Calculated properties

At the r²SCAN level, an O atom (bonded to 1 Ga and 2 Zn; 3.32 Å from the defect) at an O vacancy holding one H (charge +1; as H on metal; the missing O was bonded to 1 In, 2 Ga and 1 Zn; nearest metals Ga at 1.8 Å, Zn at 2.1 Å, In at 2.3 Å, Ga at 2.3 Å and Ga at 3.4 Å) in amorphous-phase InGaZnO4 (remark: such values missed their lab check; a learned potential made the glass) shows an electric quadrupole coupling constant C_Q of the O-17 nucleus of -4.36 MHz and an electric-field-gradient (EFG) asymmetry η of 0.28.